First-principles data

Compound; Space group; Case; Functional; Mean density of states in a window of roughly ±0.2 eV centred on EF [states/eV per atom]
hexagonal Cu6TaTi2; P6/mmm, no. 191; (10-10) surface, 12.6 Å film; r²SCAN; 0.871